{"formula": "Nb4AlC2As (11-20)", "sg": "P-6m2, No. 187", "case": "film thickness 8.0 Å", "xc": "DFT (PBEsol)", "density of states within about 0.2 eV of the Fermi level [states/eV per atom]": 0.703}
{"formula": "MgSc3Au2 (1 0 1)", "sg": "P4/mmm, No. 123", "case": "film thickness 13.0 Å", "xc": "r2SCAN+SOC", "density of states within about 0.2 eV of the Fermi level [states/eV per atom]": 0.862}
{"formula": "NiWP2", "sg": "P63/mmc, No. 194", "xc": "BEEF-vdW", "density of states within about 0.2 eV of the Fermi level [states/eV per atom]": 0.275}
{"formula": "CsUAgSe3", "sg": "Cmcm", "case": "(110) surface, 8.1 Å film", "xc": "DFT (PBEsol)", "density of states within about 0.2 eV of the Fermi level [states/eV per atom]": 0.973, "spin polarisation near the Fermi level [%]": 100, "largest spin moment on one atom [μB]": 1.875}
{"formula": "ScNiAl2", "case": "(001)-oriented slab, roughly 13 angstroms thick", "xc": "HISS", "remark": "doubtful: the average over energy may be far from the value at the Fermi level itself, and can even change the other way", "density of states within about 0.2 eV of the Fermi level [states/eV per atom]": 0.293}
{"formula": "RhIr2Te6 (1 0 0)", "sg": "C2/m, No. 12", "case": "film thickness 10.0 Å", "xc": "TASK", "density of states within about 0.2 eV of the Fermi level [states/eV per atom]": 0.432}
{"formula": "NbFe4B2", "case": "(100) film, about 8 Å thick (on the ordered crystal's own axes), with Os for the outermost Fe", "xc": "hybrid DFT (HSE06)", "remark": "doubtful: the cells may be in different spin or electronic states, so their differences needn't come from the stated change", "density of states within about 0.2 eV of the Fermi level [states/eV per atom]": 0.482}
{"formula": "Ta5Mo2 (1 0 0)", "sg": "I4/mmm, No. 139", "case": "film thickness 6.4 Å", "xc": "DFT (PBEsol)", "density of states within about 0.2 eV of the Fermi level [states/eV per atom]": 0.976}
{"formula": "Heusler TiPd2Al", "sg": "Fm-3m", "case": "(110) surface, 6.6 Å film", "xc": "DFT (PBEsol)", "remark": "doubtful", "density of states within about 0.2 eV of the Fermi level [states/eV per atom]": 0.649}
{"formula": "PtPdZn4", "case": "(100)-oriented slab, approximately 8 Å thick, indexed in the ordered unit cell, with Mg on the outermost Zn sites", "xc": "DFT (PBEsol)", "density of states within about 0.2 eV of the Fermi level [states/eV per atom]": 0.312}
{"formula": "Ni4AgAl5 (1 1 0)", "sg": "P4/mmm, No. 123", "case": "film thickness 4.1 Å", "xc": "r2SCAN+rVV10", "remark": "doubtful", "density of states within about 0.2 eV of the Fermi level [states/eV per atom]": 0.503}
{"formula": "Hf2Mo2C3", "sg": "C2/m", "case": "(001) surface, 10.4 Å film", "xc": "DFT (PBEsol)", "density of states within about 0.2 eV of the Fermi level [states/eV per atom]": 0.601}